Calculated properties

crystal, case, functional, remark, result
amorphous InGaZnO4 (cooled at 3 K/ps), "O vacancy holding one H (charge 0; as H on metal; the missing O was bonded to 2 In, 1 Ga and 1 Zn; nearest metals In at 1.6 Å, Ga at 2.3 Å, Zn at 2.3 Å, In at 2.4 Å and Ga at 3.4 Å)", LAK on r2SCAN geometries, not checked against measurements; a learned potential made the glass; it may ionize in a larger cell; this form is never the stable one in HSE06, "overall ESR hyperfine broadening from In, Ga and H nuclei (standard deviation σ) 797.1 mT; standard deviation of the complete electron paramagnetic resonance line shape from hyperfine coupling to all indium, gallium and hydrogen nuclei but the single largest contributor 11.5 mT; participation ratio (PR) of the spin density as a fraction of a roughly 170-atom cell 0.023"
amorphous gallium zinc oxide with an atomic Ga:Zn ratio of 5:1, "O vacancy (charge +1; the missing O was bonded to 2 Ga and 1 Zn; nearest metals Ga at 1.6 Å, Zn at 2.0 Å, Ga at 2.5 Å, Ga at 2.8 Å and Ga at 3.2 Å)", HSE06 on r2SCAN geometries, not checked against measurements; a learned potential made the glass; this form is never the stable one in HSE06, "overall ESR hyperfine broadening from In, Ga and H nuclei (standard deviation σ) 119.3 mT; standard deviation of the complete electron paramagnetic resonance line shape from hyperfine coupling to all indium, gallium and hydrogen nuclei but the single largest contributor 5.8 mT; participation ratio (PR) of the spin density as a fraction of a roughly 170-atom cell 0.023"
amorphous In-Ga-Zn-O (In:Ga:Zn = 1:1:2), "O vacancy (charge +1; the missing O was bonded to 2 Ga and 1 Zn; nearest metals Ga at 1.9 Å, Zn at 2.6 Å, Ga at 2.9 Å, Zn at 3.1 Å and Zn at 3.2 Å)", r2SCAN, not checked against measurements; a learned potential made the glass; this form is never the stable one in HSE06, "overall ESR hyperfine broadening from In, Ga and H nuclei (standard deviation σ) 81.2 mT; standard deviation of the complete electron paramagnetic resonance line shape from hyperfine coupling to all indium, gallium and hydrogen nuclei but the single largest contributor 7.5 mT; participation ratio (PR) of the spin density as a fraction of a roughly 160-atom cell 0.031"
amorphous indium zinc oxide with an atomic In:Zn ratio of 1:3, "O vacancy holding two H (charge +1; as two H on metals; the missing O was bonded to 4 Zn; nearest metals Zn at 1.7 Å, Zn at 2.0 Å, Zn at 2.5 Å, Zn at 3.2 Å and Zn at 3.5 Å)", LAK on r2SCAN geometries, not checked against measurements; a learned potential made the glass; the structure isn't a minimum in HSE06; this form is never the stable one in HSE06, "overall ESR hyperfine broadening from In, Ga and H nuclei (standard deviation σ) 7.7 mT; standard deviation of the complete electron paramagnetic resonance line shape from hyperfine coupling to all indium, gallium and hydrogen nuclei but the single largest contributor 4.6 mT; participation ratio (PR) of the spin density as a fraction of a roughly 150-atom cell 0.075"
amorphous gallium zinc oxide with an atomic Ga:Zn ratio of 1:5, "O vacancy (charge +1; the missing O was bonded to 4 Zn; nearest metals Zn at 1.8 Å, Zn at 2.0 Å, Zn at 2.2 Å, Zn at 2.7 Å and Zn at 3.6 Å)", r2SCAN, not checked against measurements; a learned potential made the glass; this form is never the stable one in HSE06, "overall ESR hyperfine broadening from In, Ga and H nuclei (standard deviation σ) 0.4 mT; standard deviation of the complete electron paramagnetic resonance line shape from hyperfine coupling to all indium, gallium and hydrogen nuclei but the single largest contributor 0.3 mT; participation ratio (PR) of the spin density as a fraction of a roughly 150-atom cell 0.080"
amorphous gallium zinc oxide with an atomic Ga:Zn ratio of 1:1, "O vacancy (charge +1; the missing O was bonded to 2 Ga and 1 Zn; nearest metals Zn at 1.9 Å, Ga at 2.1 Å, Ga at 2.3 Å, Ga at 3.2 Å and Zn at 3.2 Å)", r2SCAN, not checked against measurements; a learned potential made the glass; it may ionize in a larger cell; this form is never the stable one in HSE06, "overall ESR hyperfine broadening from In, Ga and H nuclei (standard deviation σ) 7.3 mT; standard deviation of the complete electron paramagnetic resonance line shape from hyperfine coupling to all indium, gallium and hydrogen nuclei but the single largest contributor 6.3 mT; participation ratio (PR) of the spin density as a fraction of a roughly 160-atom cell 0.062"
amorphous In-Ga-Zn-O (In:Ga:Zn = 1:3:6), "O vacancy holding one H (charge 0; as H on metal; the missing O was bonded to 1 In, 1 Ga and 2 Zn; nearest metals Zn at 1.7 Å, Zn at 1.9 Å, Ga at 2.2 Å, In at 2.3 Å and Zn at 2.8 Å)", r2SCAN, not checked against measurements; a learned potential made the glass; it may ionize in a larger cell; this form is never the stable one in HSE06, "overall ESR hyperfine broadening from In, Ga and H nuclei (standard deviation σ) 20.2 mT; standard deviation of the complete electron paramagnetic resonance line shape from hyperfine coupling to all indium, gallium and hydrogen nuclei but the single largest contributor 12.4 mT; participation ratio (PR) of the spin density as a fraction of a roughly 150-atom cell 0.076"
amorphous indium zinc oxide with an atomic In:Zn ratio of 5:1, "O vacancy (charge +1; the missing O was bonded to 2 In and 1 Zn; nearest metals In at 1.6 Å, Zn at 2.1 Å, In at 2.5 Å, In at 2.6 Å and Zn at 2.7 Å)", r2SCAN, not checked against measurements; a learned potential made the glass; it may ionize in a larger cell; this form is never the stable one in HSE06, "overall ESR hyperfine broadening from In, Ga and H nuclei (standard deviation σ) 185.3 mT; standard deviation of the complete electron paramagnetic resonance line shape from hyperfine coupling to all indium, gallium and hydrogen nuclei but the single largest contributor 44.6 mT; participation ratio (PR) of the spin density as a fraction of a roughly 170-atom cell 0.078"
amorphous indium zinc oxide with an atomic In:Zn ratio of 1:1, "interstitial H (charge 0; as H on metal; nearest metals Zn at 1.7 Å, In at 2.1 Å, In at 2.4 Å, In at 3.0 Å and In at 3.3 Å)", HSE06 on r2SCAN geometries, not checked against measurements; a learned potential made the glass; the structure isn't a minimum in HSE06; this form is never the stable one in HSE06, "overall ESR hyperfine broadening from In, Ga and H nuclei (standard deviation σ) 26.4 mT; standard deviation of the complete electron paramagnetic resonance line shape from hyperfine coupling to all indium, gallium and hydrogen nuclei but the single largest contributor 17.6 mT; participation ratio (PR) of the spin density as a fraction of a roughly 160-atom cell 0.042"
amorphous In-Ga-Zn-O (In:Ga:Zn = 1:4:1), "O vacancy (charge +1; the missing O was bonded to 1 In and 2 Ga; nearest metals In at 1.2 Å, Ga at 2.6 Å, Ga at 3.1 Å, Ga at 3.3 Å and Zn at 3.4 Å)", HSE06 on r2SCAN geometries, not checked against measurements; a learned potential made the glass; this form is never the stable one in HSE06, "overall ESR hyperfine broadening from In, Ga and H nuclei (standard deviation σ) 887.9 mT; standard deviation of the complete electron paramagnetic resonance line shape from hyperfine coupling to all indium, gallium and hydrogen nuclei but the single largest contributor 7.0 mT; participation ratio (PR) of the spin density as a fraction of a roughly 170-atom cell 0.017"
amorphous Ga2O3, "O vacancy holding one H (charge 0; as H on metal; the missing O was bonded to 3 Ga; nearest metals Ga at 1.7 Å, Ga at 1.9 Å, Ga at 2.1 Å, Ga at 2.8 Å and Ga at 3.1 Å)", HSE06 on r2SCAN geometries, not checked against measurements; a learned potential made the glass; this form is never the stable one in HSE06, "overall ESR hyperfine broadening from In, Ga and H nuclei (standard deviation σ) 113.0 mT; standard deviation of the complete electron paramagnetic resonance line shape from hyperfine coupling to all indium, gallium and hydrogen nuclei but the single largest contributor 50.7 mT; participation ratio (PR) of the spin density as a fraction of a roughly 180-atom cell 0.038"
amorphous In-Ga-Zn-O (In:Ga:Zn = 3:1:1), "O vacancy (charge +1; the missing O was bonded to 3 In; nearest metals In at 2.0 Å, In at 2.1 Å, In at 2.3 Å, In at 3.3 Å and Ga at 3.6 Å)", r2SCAN, not checked against measurements; a learned potential made the glass; it may ionize in a larger cell; this form is never the stable one in HSE06, "overall ESR hyperfine broadening from In, Ga and H nuclei (standard deviation σ) 175.0 mT; standard deviation of the complete electron paramagnetic resonance line shape from hyperfine coupling to all indium, gallium and hydrogen nuclei but the single largest contributor 123.5 mT; participation ratio (PR) of the spin density as a fraction of a roughly 170-atom cell 0.148"
amorphous Ga-Zn oxide (Ga:Zn = 2:1), "O vacancy (charge +1; the missing O was bonded to 2 Ga and 1 Zn; nearest metals Ga at 1.9 Å, Zn at 2.0 Å, Ga at 2.2 Å, Ga at 3.2 Å and Ga at 3.5 Å)", r2SCAN, not checked against measurements; a learned potential made the glass; this form is never the stable one in HSE06, "overall ESR hyperfine broadening from In, Ga and H nuclei (standard deviation σ) 109.9 mT; standard deviation of the complete electron paramagnetic resonance line shape from hyperfine coupling to all indium, gallium and hydrogen nuclei but the single largest contributor 2.9 mT; participation ratio (PR) of the spin density as a fraction of a roughly 170-atom cell 0.029"
amorphous In-Ga-Zn-O (In:Ga:Zn = 1:2:1), "O vacancy holding one H (charge 0; as H on metal; the missing O was bonded to 1 In, 2 Ga and 1 Zn; nearest metals Ga at 1.7 Å, In at 1.8 Å, Ga at 2.1 Å, Zn at 2.6 Å and Zn at 3.6 Å)", LAK on r2SCAN geometries, not checked against measurements; a learned potential made the glass; this form is never the stable one in HSE06, "overall ESR hyperfine broadening from In, Ga and H nuclei (standard deviation σ) 146.9 mT; standard deviation of the complete electron paramagnetic resonance line shape from hyperfine coupling to all indium, gallium and hydrogen nuclei but the single largest contributor 59.5 mT; participation ratio (PR) of the spin density as a fraction of a roughly 170-atom cell 0.050"
amorphous In-Ga-Zn-O (In:Ga:Zn = 5:1:3), "O vacancy (charge +1; the missing O was bonded to 4 In; nearest metals In at 2.0 Å, In at 2.4 Å, In at 2.6 Å, In at 2.6 Å and Zn at 3.3 Å)", HSE06 on r2SCAN geometries, not checked against measurements; a learned potential made the glass; it may ionize in a larger cell, "overall ESR hyperfine broadening from In, Ga and H nuclei (standard deviation σ) 403.1 mT; standard deviation of the complete electron paramagnetic resonance line shape from hyperfine coupling to all indium, gallium and hydrogen nuclei but the single largest contributor 25.8 mT; participation ratio (PR) of the spin density as a fraction of a roughly 170-atom cell 0.036"
amorphous indium gallium oxide with an atomic In:Ga ratio of 1:2, "O vacancy (charge +1; the missing O was bonded to 1 In and 2 Ga; nearest metals Ga at 1.8 Å, Ga at 1.9 Å, In at 2.0 Å, Ga at 3.0 Å and Ga at 3.3 Å)", LAK on r2SCAN geometries, not checked against measurements; a learned potential made the glass; this form is never the stable one in HSE06, "overall ESR hyperfine broadening from In, Ga and H nuclei (standard deviation σ) 109.7 mT; standard deviation of the complete electron paramagnetic resonance line shape from hyperfine coupling to all indium, gallium and hydrogen nuclei but the single largest contributor 75.5 mT; participation ratio (PR) of the spin density as a fraction of a roughly 180-atom cell 0.045"
amorphous indium zinc oxide with an atomic In:Zn ratio of 2:1, "O vacancy (charge +1; the missing O was bonded to 2 In and 2 Zn; nearest metals In at 1.8 Å, Zn at 2.3 Å, Zn at 2.6 Å, In at 2.6 Å and Zn at 3.3 Å)", LAK on r2SCAN geometries, not checked against measurements; a learned potential made the glass; it may ionize in a larger cell; this form is never the stable one in HSE06, "overall ESR hyperfine broadening from In, Ga and H nuclei (standard deviation σ) 452.7 mT; standard deviation of the complete electron paramagnetic resonance line shape from hyperfine coupling to all indium, gallium and hydrogen nuclei but the single largest contributor 12.5 mT; participation ratio (PR) of the spin density as a fraction of a roughly 170-atom cell 0.040"
amorphous In-Ga-Zn-O (In:Ga:Zn = 2:3:1), "O vacancy (charge +1; the missing O was bonded to 2 In and 1 Ga; nearest metals Ga at 1.6 Å, In at 2.5 Å, In at 2.6 Å, Zn at 2.9 Å and Ga at 2.9 Å)", r2SCAN, not checked against measurements; a learned potential made the glass; this form is never the stable one in HSE06, "overall ESR hyperfine broadening from In, Ga and H nuclei (standard deviation σ) 100.6 mT; standard deviation of the complete electron paramagnetic resonance line shape from hyperfine coupling to all indium, gallium and hydrogen nuclei but the single largest contributor 61.5 mT; participation ratio (PR) of the spin density as a fraction of a roughly 170-atom cell 0.041"
amorphous In-Zn oxide (In:Zn = 1:5), "O vacancy holding two H (charge +1; as two H on metals; the missing O was bonded to 4 Zn; nearest metals Zn at 1.8 Å, Zn at 1.9 Å, Zn at 2.3 Å, Zn at 2.4 Å and Zn at 3.1 Å)", HSE06 on r2SCAN geometries, not checked against measurements; a learned potential made the glass; the structure isn't a minimum in HSE06; this form is never the stable one in HSE06, "overall ESR hyperfine broadening from In, Ga and H nuclei (standard deviation σ) 12.4 mT; standard deviation of the complete electron paramagnetic resonance line shape from hyperfine coupling to all indium, gallium and hydrogen nuclei but the single largest contributor 5.4 mT; participation ratio (PR) of the spin density as a fraction of a roughly 150-atom cell 0.057"
amorphous indium gallium oxide with an atomic In:Ga ratio of 1:5, "O vacancy (charge +1; the missing O was bonded to 1 In and 2 Ga; nearest metals Ga at 1.7 Å, In at 1.9 Å, Ga at 2.3 Å, Ga at 3.2 Å and Ga at 3.4 Å)", LAK on r2SCAN geometries, not checked against measurements; a learned potential made the glass; this form is never the stable one in HSE06, "overall ESR hyperfine broadening from In, Ga and H nuclei (standard deviation σ) 125.2 mT; standard deviation of the complete electron paramagnetic resonance line shape from hyperfine coupling to all indium, gallium and hydrogen nuclei but the single largest contributor 59.1 mT; participation ratio (PR) of the spin density as a fraction of a roughly 180-atom cell 0.044"
amorphous In-Ga-Zn-O (In:Ga:Zn = 3:2:1), "O vacancy (charge +1; the missing O was bonded to 1 In and 2 Ga; nearest metals Ga at 1.8 Å, Ga at 2.1 Å, In at 2.6 Å, Ga at 3.3 Å and Zn at 3.6 Å)", r2SCAN, not checked against measurements; a learned potential made the glass; it may ionize in a larger cell; this form is never the stable one in HSE06, "overall ESR hyperfine broadening from In, Ga and H nuclei (standard deviation σ) 71.5 mT; standard deviation of the complete electron paramagnetic resonance line shape from hyperfine coupling to all indium, gallium and hydrogen nuclei but the single largest contributor 29.4 mT; participation ratio (PR) of the spin density as a fraction of a roughly 170-atom cell 0.047"
amorphous In-Ga-Zn oxide (In:Ga:Zn = 1:3:2), "O vacancy holding one H (charge 0; as H on metal; the missing O was bonded to 1 In and 2 Ga; nearest metals Ga at 1.6 Å, Ga at 1.9 Å, In at 2.5 Å, Zn at 3.3 Å and In at 3.5 Å)", r2SCAN, not checked against measurements; a learned potential made the glass; it may ionize in a larger cell; this form is never the stable one in HSE06, "overall ESR hyperfine broadening from In, Ga and H nuclei (standard deviation σ) 128.1 mT; standard deviation of the complete electron paramagnetic resonance line shape from hyperfine coupling to all indium, gallium and hydrogen nuclei but the single largest contributor 80.6 mT; participation ratio (PR) of the spin density as a fraction of a roughly 170-atom cell 0.039"